Computed values

Q: What does r2SCAN give for Nb on Al's site in ScAl7N8 [Cm] (an ordered alloy, on the 2a site with 4 N neighbours at a mean 1.91 Å)?
A: The distance from the Nb atom to its nearest neighbour, N (charge -2) is 2.10 Å and the displacement of the Nb atom from the lattice site (charge -2) is 0.54 Å.